DFT results

Calculations on PbZn3TeSe2S (Pm) with DFT-LDA yield a mixing energy relative to PbZn3TeSe3 and PbZn3TeS3 in the Pm structure of -8.792 meV/atom and a hole eff. mass (directional harmonic avg.) of 0.673 m_0.